Simulation summary

We ran r2SCAN on rhombohedral Mg3Se8 in R-3 and found that its formation energy from the elements is -0.7 eV/atom.
We ran r²SCAN+rVV10 on hexagonal NiHfS2 in P6_3mc and found that its formation energy from the elements is -1.3 eV/atom.
We ran HSE06 on hexagonal Mg2Ti3B2O4 in P-6m2 and found that its formation energy from the elements is -2.2 eV/atom.
We ran r²SCAN+rVV10 on monoclinic CaBiI in P2_1/m and found that its formation energy from the elements is -1.2 eV/atom.
When trigonal ZnZrN2 in P-3m1 is calculated with r²SCAN+D4, the formation energy from the elements is -1.2 eV/atom.
When orthorhombic NaTi3N4 in Cmmm is calculated with r2SCAN, the formation energy from the elements is -1.5 eV/atom.
We ran r²SCAN+rVV10 on Pt2Ag3 in P63/mmc and found that its formation energy from the elements is 0.0 eV/atom.
When triclinic La3YI2O12Cl2 in P1 is calculated with r2SCAN, the formation energy from the elements is -2.1 eV/atom.
We ran r²SCAN+rVV10 on monoclinic CsPtI5 in C2/m and found that its formation energy from the elements is -0.7 eV/atom.
We ran r²SCAN+rVV10 on monoclinic HgIBr in Cc and found that its formation energy from the elements is -0.4 eV/atom.
We ran r²SCAN+U on monoclinic Li4WO5 in Cm and found that its formation energy from the elements is -2.4 eV/atom.
We ran r²SCAN+rVV10 on tetragonal RbPdH2 in P4/mmm and found that its formation energy from the elements is -0.2 eV/atom.
We ran r2SCAN on rhombohedral KCaF3 in R-3c and found that its formation energy from the elements is -3.7 eV/atom.
When monoclinic GaTeBr3Cl4 in Cm is calculated with r²SCAN+D4, the formation energy from the elements is -0.9 eV/atom.
When TlSbS2 in P2/c is calculated with r²SCAN+rVV10, the formation energy from the elements is -0.4 eV/atom.
We ran r²SCAN+rVV10 on hexagonal BaBr2 in P-62m and found that its formation energy from the elements is -2.6 eV/atom. In experiments on BaBr2 (Pnma), the formation enthalpy is -757.3 kJ/mol, or -2.616 eV/atom (298 K).